First-principles data

Ti-Mo-Co-Al compound Ti3MoCoAl5 [P4mm]; PET-OMat-S (machine-learned potential); heat of formation -0.37 eV per atom
VCuCd2 [P4/mmm]; PBEsol; heat of formation 0.28 eV per atom
AuSnSb (gold tin antimonide) [P2_13]; BEEF-vdW; heat of formation -0.06 eV per atom
U2Zr [P6/mmm]; HSE06; heat of formation 0.13 eV per atom